First-principles data

With vdW-DF3-opt2, we obtain for Ti2Nb2C3Cl2 (P-3m1, #164) a mass density of 5.36 g/cm3, a formation energy ΔEcp relative to the most competing phases of 3 meV atom⁻¹ and a DOS at the Fermi level of 0.40 per eV per atom.
Calculations on HgBeTe2 (I-42d) with r2SCAN+rVV10 yield a G-modulus of 25 GPa and an E-modulus of 64 GPa.
With r²SCAN, we obtain for NaN (Pnma, #62) a magnetic moment of 0.00 μ_B/atom.
Calculations on CaO2 (Pnnm, #58) with r²SCAN yield a magnetic moment of 0.00 μ_B/atom.
Calculations on Ba2InAsO6 (Fm-3m) with r²SCAN yield a volume per atom of 13.2 Å3/atom.
With r²SCAN, we obtain for TiB2O5 (P2_1/c, #14) a volume per atom of 7.9 Å3/atom.
Calculations on the (021) surface plane of HfTiO4 (P2/c, #13) with r²SCAN yield a surface formation energy of 1.39 J m⁻².
Calculations on Th2CBr2 (R-3m, #166) with r2SCAN+rVV10 yield a K0 of 42 GPa.
Calculations on LaHfTaO6 (Pna2_1, #33) with HSE yield a calculated minimum vertical gap between the valence and conduction bands of 5.73 eV.
With r2SCAN, without spin-orbit coupling, over all directions, we obtain for TaRuP (F-43m) an electron band mass of 0.31 mₑ.
Calculations on CuScTe2 (P3m1, #156) (temperature: 900, bands: hse06, carriers: electrons, doping: 19) with AMSET without the carriers' screening of phonons (r2SCAN's bands fitted to HSE06's, with spin-orbit coupling) yield a S (AMSET, ne = 10¹⁹ cm⁻³, T = 900 K) of -449 μV/K, a peak n-type thermoelectric power factor S²σ at 900 K from AMSET of 40.9 μW/(cm K²), a peak n-type thermoelectric power factor S²σ at 900 K along the most favorable axis, from AMSET of 59.1 μW/(cm K²), an n-type power factor anisotropy at 900 K (AMSET, best-axis peak over worst-axis value at the same doping) of 11.5 and a maximum figure of merit zT under electron doping at 900 K using an assumed lattice thermal conductivity of 1.70.
With r2SCAN+D4, we obtain for TeSe4 (Cc, #9) a static dielectric constant κ of 15.6.
With r²SCAN, we obtain for tetragonal perovskite RbTaO3 (P4mm, #99) (remark: without LO-TO splitting) a highest Γ-point phonon frequency of 563 1/cm.
Calculations on YNb3O6 (Cm) with HSE yield a calculated energy band gap of 1.06 eV.
With Boltzmann equation in PET-OMat, on a structure that the potential relaxed and DFT didn't, we obtain for Cs2Ni2Cr3O12 (P2_13, #198) (temperature: 300) a directionally averaged lattice contribution to the thermal conductivity at 300 K (MLFF + BTE) of 1.02 W/(m·K), a phonon thermal conductivity in the direction of highest conductivity at 300 K from Boltzmann transport calculations with an ML potential of 1.02 W/(m·K), a lattice thermal conductivity along the least conductive direction at 300 K (BTE, machine-learned potential) of 1.02 W/(m·K), a κph anisotropy ratio (max/min, 300 K, MLFF + BTE) of 1.00, an isotropic average of κl at 300 K in the absence of isotopic disorder (MLFF-based Boltzmann transport calculation) of 1.02 W/(m·K) and an average phonon linewidth-to-frequency ratio at 300 K from the Boltzmann transport equation with a machine-learned interatomic potential of 3.89 %.
With r2SCAN, of the electrons alone, at long wavelengths, we obtain for Sc2Al4WO12 (R-3) an optical anisotropy Δn of 0.022 and a refractive index of 2.061.